[rev-vdW-DF2] W3V3N4 (space group P4mm), neutral N vacancy defect (Va_N) (site 3 of 4), supercell of 40 atoms: density of states within about 0.4 eV of the Fermi level = 0.517 states/eV per atom
[DFT (r2SCAN)] TaNbW2Co12 (space group Pmm2), neutral W vacancy (site 2 of 2), 32-atom cell: density of states within about 0.4 eV of the Fermi level = 0.741 states/eV per atom, spin polarisation near the Fermi level = -47.76 %, net spin moment of the cell = 17.75 μB, largest spin moment on one atom = 1.420 μB